Simulation summary

Crystal, Space group, System, Theory, Remark, Result
WMoO4, Cmmm, temperature: 300, Boltzmann equation in r2SCAN+U, -, "mean relative phonon linewidth at 300 K (BTE, r2SCAN+U) 0.84 %; relative contribution of phonon coherences to the lattice thermal conductivity at 300 K (BTE, r2SCAN+U) 0.56 %"
AgCu2Sc3Se6, P2/m, -, hybrid DFT (HSE06), -, calculated energy band gap 1.5 eV
HfAs2O7, P6_3/m, -, hybrid DFT (HSE06), -, volume per atom 17 Å³/atom
K3CuO3, P42/mnm, (301) surface, r2SCAN+U, perhaps lowered by a distortion, surface energy γ 0.5 J/m2
MgBe2O3, Cmc21, temperature: 300, DFT (r2SCAN), -, c-axis lattice thermal conductivity at 300 K from the Boltzmann transport equation with r2SCAN 39.31 W/m-K
BiFeO4, I4_1md, -, r2SCAN+U, -, crystallographic density Dx 7.49 g/cm³; energy above the convex hull of competing phases 43 meV atom⁻¹
Y3S4, I-43d, -, r2SCAN+rVV10, -, net magnetization 0.0 μB per atom
perovskite MnSnO3, Pnma, (021) slab, r2SCAN+U, -, surface energy γ 1.3 J/m2